First-principles data

TaNbC2 (P4/mmm), (110) surface, 8.9 Å film / DFT (PBEsol) / DOS near E_F (about ±0.2 eV): 0.423 states/eV per atom
tetragonal LaI2 (No. 139), 2D sheet, 1 monolayer / revPBE / DOS near E_F (about ±0.2 eV): 0.310 states/eV per atom